First-principles data

When a 2D sheet of FeCrBr6 is calculated with GGA-PBEsol (remark: not the ground state), the electron affinity χ is 6.13 eV. When a sheet of Bi2SeTe2 (+1% uniaxial strain in its plane, at right angles to a shortest lattice vector) is calculated with GGA-PBEsol (remark: doubtful), the electron affinity χ is 5.05 eV. We ran GGA-PBE on a sheet of Zr4SSe7 and found that its electron affinity χ is 5.15 eV. We ran r²SCAN on a 2D sheet of ReVS4 (strained +1% along both in-plane axes) and found that its electron affinity χ is 4.75 eV.